Computed values

formula & symmetry & case & method & bulk modulus B$_0$ [GPa] \\
\hline
V5W2 & R-3m & - & DFT (PBEsol) & 230 \\
CdHgMg$_2$Se$_4$ & P3m1 & - & hybrid DFT (HSE06) & 50 \\
Cu2FeAlO4 & P-3m1 & - & PET-OMat-S (machine-learned potential) & 145 \\
Mg3Hg3Se5Te & P3m1 & - & SG4 & 46 \\
calcium indate & Fd-3m & - & DFT (PBEsol) & 132 \\
MgSc2SiS6 & R-3 & - & hybrid DFT (HSE06) & 71 \\
Ni$_3$Co$_3$FeMn & Cmmm & - & DFT (PBEsol) & 188 \\
MgHg2SSe2 & Cmc21 & - & DFT (PBEsol) & 52 \\
VGe2 & I4/mmm & - & PET-OMat-S (machine-learned potential) & 130 \\
HgCdZnSe3 & Imm2 & - & DFT (PBEsol) & 56 \\
CrRuIr2 & P4/mmm & on the lattice of NbRuIr2 & DFT (PBEsol) & 206 \\
MgAl2SnO6 & P-3m1 & - & SevenNet-0 (machine-learned potential) & 60 \\
indium bismuthide & Fm-3m & - & DFT (r2SCAN) & 48 \\
InRu$_2$Pa & Fm-3m & - & PET-MAD-S 1.6 (machine-learned potential) & 159 \\
Al$_3$InSbAs$_3$ & P3m1 & on the lattice of GaAl3SbAs3 & PET-OMat-S (machine-learned potential) & 71 \\
Cd$_4$GeTe$_5$ & R-3m & - & SevenNet-l3i5 (machine-learned potential) & 48 \\
ZnIn$_5$ & Pmma & - & MACE-MPA-0 (machine-learned potential) & 33 \\
MnScSb2 & P-3m1 & - & hybrid DFT (HSE06) & 62 \\
Hf5Ru3 & P4/mmm & - & DFT (PBEsol) & 175 \\
pseudocubic cadmium indium selenide & - & - & DFT (r2SCAN) & 35 \\
Zr$_4$N$_3$ & C2/m & - & DFT (r2SCAN) & 210 \\
Nb2MoRu & P4/mmm & - & DFT (PBEsol) & 246 \\
WNi4Ag3 & I4/mmm & - & DFT (PBEsol) & 183 \\
Al$_2$FeSr & P2$_1$/m & - & PET-OMat-S (machine-learned potential) & 43 \\
ZnHgSeTe & C2 & P1 order with 50% unlike pairs & MACE-MPA-0+D3(BJ) (machine-learned potential) & 48 \\
antiperovskite GaNi$_3$C & - & - & SOGGA & 229 \\
Pb$_2$Sr$_3$Ba$_3$SbGe$_3$ & C2 & - & SevenNet-0 (machine-learned potential) & 29 \\
Ti3ZrBi2P2 & P-6m2 & P3m1 order with 23% unlike pairs & PET-OMat-S (machine-learned potential) & 101 \\
RuEuAs & P4/nmm & - & rVV10 & 73 \\
Ga$_2$SbP & Pmc2$_1$ & - & DFT (PBEsol) & 65 \\
K$_9$NTe$_3$ & Pm-3m & - & PET-MAD-S 1.6 (machine-learned potential) & 17 \\
NbTiN & P4/nmm & - & hybrid DFT (HSE06) & 241 \\